Computed values

We ran LAK on r2SCAN geometries on a Zn atom (bonded to 4 O; 2.64 Å from the defect) at an O vacancy (charge +2; the missing O was bonded to 1 Ga and 2 Zn; nearest metals Zn at 2.6 Å, Zn at 2.8 Å, Zn at 2.9 Å, Ga at 2.9 Å and Ga at 3.5 Å) in amorphous form of InGaZnO4 (remark: such values missed their lab check; a learned potential made the glass) and found that its C_Q (e²qQ/h) of ⁶⁷Zn is 31.9 MHz.